Calculated properties

cubic HgAl2 (space group Fm-3m, No. 225) | r2SCAN+SOC | volume: 20.1 Å³ per atom
trigonal ZrMo3CN3 (space group P3m1, No. 156) | SevenNet-l3i5 (machine-learned potential) | volume: 10.8 Å³ per atom
hexagonal SrLi2 (space group P6/mmm, No. 191) | HSE06 | volume: 34.3 Å³ per atom
SrAlLaIn (space group P4mm) | r2SCAN | volume: 30.7 Å³ per atom
Au2CdSnSe4 (space group I-42m) | HSE06 | volume: 27.7 Å³ per atom
orthorhombic Mn2InGa2 (space group Cmmm, No. 65) | LDA (remark: not the ground state) | volume: 15.0 Å³ per atom
Ga3Al2As2Sb3 (space group R3m) | SevenNet-0 (machine-learned potential) | volume: 27.2 Å³ per atom
rhombohedral CuZnSn2O6 (space group R3, No. 146) | r2SCAN | volume: 11.3 Å³ per atom
hexagonal W3Se2Te4 (space group P-6m2, No. 187), -0.8% uniaxial strain along [0001] | r2SCAN+rVV10 | volume: 24.5 Å³ per atom
trigonal MoBr6 (space group P-31m, No. 162) | LDA | volume: 25.8 Å³ per atom
orthorhombic HfSnGe2O8 (space group Imm2, No. 44) | PET-MAD-S 1.6 (machine-learned potential) | volume: 10.8 Å³ per atom
tetragonal SrRuGa (space group P4/nmm, No. 129) | PBEsol | volume: 23.1 Å³ per atom